DFT results

With r2SCAN meta-GGA, we obtain for monoclinic Ba₃Ge₄In₂(0 0 1) (C2/m, #12) (film thickness 17.4 Å) a work function φ of 3.53 eV.

With r2SCAN+D3(BJ), we obtain for a free-standing 2D crystal of monoclinic HfNbS₂Te₂ (P2/m, #10) (1 layer thick) a work function φ of 4.78 eV.

With HSE06 hybrid DFT, we obtain for a (110)-oriented film of ordered W₀.₅Mo₀.₅Pt₂ (~8 Å thick, outermost Mo replaced by Fe) a work function φ of 5.01 eV.

Calculations on tetragonal MoV₈(1 0 1) (I4/mmm, #139) (film thickness 5.6 Å) with HSE06 hybrid DFT yield a work function φ of 3.72 eV.

Calculations on tetragonal La₄OSn₂(1 0 0) (I4/mmm, #139) (film thickness 9.6 Å) with r2SCAN meta-GGA yield a work function φ of 2.78 eV.

With GAM, we obtain for a (001)-oriented film of NiPt (~8 Å thick, outermost Ni replaced by Ru) (remark: doubtful) a work function φ of 5.02 eV.

Calculations on orthorhombic AgBiIn(1 0 0) (Immm, #71) (film thickness 6.2 Å) with r2SCAN+SOC yield a work function φ of 3.87 eV.

Calculations on the (001) surface of Ta3WRu2 (Imma) (20.1 Å film) with GGA-PBEsol yield a work function φ of 4.80 eV.

With GGA-PBEsol, we obtain for rhombohedral Fe₅Mn₃(112̄0) (R3̄m, #166) (film thickness 4.8 Å) (remark: doubtful) a work function φ of 4.12 eV.

Calculations on a (100) film of LuFe4Ge2 (about 10 Å thick, with Pb for the outermost Ge) with GGA-PBEsol yield a work function φ of 4.23 eV.

With TM, we obtain for cubic AlMnNiRh(1 1 0) (F4̄3m, #216) (film thickness 8.3 Å) a work function φ of 4.74 eV.

With r2SCAN meta-GGA, we obtain for tetragonal Ni₂Y₃Zn(1 0 1) (P4/mmm, #123) (film thickness 9.7 Å) a work function φ of 3.48 eV.

With GGA-PBEsol, we obtain for a (101)-oriented film of Ga₂PdSc₃ (thickness ≈ 9 Å, indexed as {310} in the underlying cubic cell, Al substituted for the outermost Ga) a work function φ of 3.52 eV.

Calculations on tetragonal Rh₂ScSi₂(1 0 0) (I4/mmm, #139) (film thickness 5.9 Å) with BLYP yield a work function φ of 4.13 eV.

With r2SCAN+D3(BJ), we obtain for a Nb-on-Hf substitution (site 2 of 3) in a sheet of ordered Hf₀.₇₅Ti₀.₂₅SSe (sublattice concentration 1/9) a work function φ of 5.38 eV.

Calculations on the (10-10) surface of Sc6RuGa2 (P-62m) (13.2 Å film) with DFT-LDA yield a work function φ of 2.94 eV.

With DFT-LDA, we obtain for monoclinic GaGeMg₂(0 1 0) (P2₁/m, #11) (film thickness 7.9 Å) a work function φ of 4.31 eV.

With GGA-PBEsol, we obtain for hexagonal AsPtSr(112̄0) (P6̄m2, #187) (film thickness 4.3 Å) a work function φ of 3.55 eV.

With DFT-LDA, we obtain for orthorhombic BaFeO₅Sr₂(0 1 0) (Immm, #71) (film thickness 11.7 Å) (remark: doubtful) a work function φ of 3.45 eV.

Calculations on a (110) film of HfPt2Au (about 12 Å thick, with Pd for the outermost Au) with GGA-PBEsol yield a work function φ of 4.66 eV.

With GGA-PBEsol, we obtain for orthorhombic CaIn₂Ni(0 0 1) (Cmcm, #63) (film thickness 15.0 Å) a work function φ of 4.11 eV.

Calculations on the (110) surface of Ta2MoMn (P4/mmm) (11.0 Å film) with rev-vdW-DF2 yield a work function φ of 4.78 eV.

Calculations on trigonal AgCu₂Ru(112̄0) (P3m1, #156) (film thickness 8.0 Å) with HSE06 hybrid DFT (remark: doubtful) yield a work function φ of 4.14 eV.

Calculations on monoclinic ordered Ga₀.₅Al₀.₅As₀.₅Sb₀.₅(0 1 0) (Cm, #8) (film thickness 10.6 Å) with r2SCAN meta-GGA yield a work function φ of 4.47 eV.

With r2SCAN meta-GGA, we obtain for tetragonal MgScZr₂(1 1 0) (P4mm, #99) (film thickness 6.7 Å) a work function φ of 3.50 eV.

Calculations on hexagonal Al₆Au₃Sr₂(101̄0) (P6̄2m, #189) (film thickness 20.6 Å) with r2SCAN+SOC yield a work function φ of 3.17 eV.

With r2SCAN meta-GGA, we obtain for monoclinic Ca₂Ga₃Ni₂(0 0 1) (C2/m, #12) (film thickness 12.3 Å) a work function φ of 3.57 eV.

With GGA-PBEsol, we obtain for tetragonal Sr₃YZn₄(1 1 0) (P4/mmm, #123) (film thickness 5.3 Å) a work function φ of 2.79 eV.

With DFT-LDA, we obtain for cubic B₁₂Hf(0 0 1) (Fm3̄m, #225) (film thickness 7.3 Å) a work function φ of 5.57 eV.

With r2SCAN+SOC, we obtain for monoclinic HgP₂(112̄0) (Cm, #8) (film thickness 10.0 Å) a work function φ of 4.69 eV.

Calculations on tetragonal CrTi₂Zn(1 1 0) (P4/mmm, #123) (film thickness 4.3 Å) with vdW-DF2 yield a work function φ of 3.64 eV.

With BEEF-vdW, we obtain for a (101) film of ZrTiAg (about 10 Å thick, with Zn for the outermost Ag) a work function φ of 4.01 eV.